| crystal | space group | theory | cell volume per atom [Å³/atom] |
|---|---|---|---|
| VTl2HCl6 | #14 | r²SCAN+U+rVV10 | 25.6 |
| TiPtAuZn | F-43m, no. 216 | r2SCAN meta-GGA | 15.6 |
| francisite-type BiCu$_3$O$_2$(SeO$_3$)$_2$Br | - | r²SCAN+U+rVV10 | 14.7 |
| AcVO$_3$ | Imma, no. 74 | r²SCAN+U | 12.6 |
| K4Sc3GaO8 | R-3m | r2SCAN meta-GGA | 13.3 |
| Y$_3$(SeO$_3$)$_4$F | P6$_3$, no. 173 | r2SCAN meta-GGA | 15.8 |
| CaZn$_4$ | I4/mmm, no. 139 | r2SCAN meta-GGA | 17.7 |
| Mg$_3$PtAl$_3$Si$_2$ | P-62m, no. 189 | r2SCAN meta-GGA | 17.1 |